Computed values

Q: What does r2SCAN+rVV10 give for the (1 1 -1) face of monoclinic Bi2Sr9Te6 (space group P2_1/c) (remark: may be polar)?
A: The surface energy is 0.55 J/m2.

Q: What does TASK give for orthorhombic AlGeO5Y (space group Pbam)?
A: The computed excess of the least direct gap over the band gap in TASK is 0.00 eV.

Task: estimate the PBE0 result for pyrite-type O2Si.
Answer: net magnetic moment 0.00 μB/atom

Task: estimate the DFT-r2SCAN result for monoclinic CsGe3La7Te5 (space group P2_1/m).
Answer: net magnetic moment 0.00 μB/atom

Task: estimate the DFT-r2SCAN result for monoclinic Na2O4SnZn (space group Pc).
Answer: bulk modulus 69 GPa

Task: estimate the DFT-r2SCAN result for the (11-20) face of trigonal Be2SSe (space group P3m1).
Answer: surface energy 0.50 J/m2

Task: estimate the HSE06 with spin-orbit coupling result for monoclinic BiKPb2S2Se2 (space group C2/m).
Answer: excess of the least direct gap over the band gap by HSE06 with spin-orbit coupling 0.09 eV and narrowing of HSE06's band gap by spin-orbit coupling 0.62 eV

Q: What does DFT-r2SCAN give for TaW10Mo3As (space group P3m1)?
A: The formation energy is 0.00 eV/atom.

Task: estimate the DFT-r2SCAN result for NiIrGe3 (space group Pnma).
Answer: formation energy -0.22 eV/atom

Q: What does DFT-r2SCAN give for V4Ni12Cu3Zn (space group P4mm)?
A: The net magnetic moment is 0.00 μB/atom.

Q: What does DFT-r2SCAN give for the (0 1 0) face of monoclinic O11Sr4Zr4 (space group Pm) (remark: perhaps lowered by a distortion)?
A: The surface energy is 1.14 J/m2.

Task: estimate the r2SCAN+rVV10 result for tetragonal Hg3In2PbTe8 (space group P-4).
Answer: net magnetic moment 0.00 μB/atom

Task: estimate the DFT-r2SCAN result for the (1 0 0) face of monoclinic PW2 (space group P2_1/m).
Answer: surface energy 2.30 J/m2

Task: estimate the DFT-r2SCAN result for rhombohedral Al5Ir8Li3Sn3Ta6W2 (space group R3m).
Answer: computed band gap 0.44 eV

Task: estimate the DFT-r2SCAN result for interstitial hydrogen in cubic AlIr16Os16Ta16Zn15 (space group I-43m).
Answer: binding energy of one added H atom -1.15 eV, volume that one added H atom takes up 3.8 Å³ and change of the cell's net moment with one H atom added 0.00 μB

Task: estimate the r2SCAN+U result for monoclinic BeCo35O36 (space group Pm).
Answer: density 5.20 g/cm³ and energy above competing phases 7 meV/atom

Q: What does r2SCAN+rVV10 give for orthorhombic Al2AsSb (space group Pmm2) (non-spin-polarized)?
A: The density is 4.03 g/cm³ and the cohesive energy is 3.73 eV/atom.

Q: What does DFT-r2SCAN give for rhombohedral Al4MgPt3 (space group R-3m)?
A: The density is 8.84 g/cm³, the energy above competing phases is 61 meV/atom, the cohesive energy is 5.10 eV/atom and the states at Fermi level is 0.32 per eV per atom.

Q: What does r2SCAN+D4 give for orthorhombic SbTe2V3 (space group Cmcm)?
A: The largest atomic moment is 2.42 μB, the magnetisation is 0.00 T, the size of the spin polarisation at Fermi level is 0.00 % and the lead of parallel spins over the best other order is -110 meV per magnetic atom.

Task: estimate the DFT-PBEsol result for the (0 0 1) face of orthorhombic C2Sc3 (space group Fddd).
Answer: work function 2.56 eV

Q: What does r2SCANh give for rhombohedral CuNbO3 (space group R3c)?
A: The net magnetic moment is 0.00 μB/atom.

Task: estimate the DFT-r2SCAN result for tetragonal Au2Fe3 (space group I4/mmm).
Answer: computed band gap 0.00 eV

Q: What does DFT-r2SCAN give for orthorhombic AlNTa3 (space group Cmcm)?
A: The volume is 14.4 Å³/atom.

Task: estimate the HSE06 with spin-orbit coupling where it matters, at 300 K result for tetragonal O4SZn (space group I-4).
Answer: density-of-states mass of the electrons in HSE06 0.59 mₑ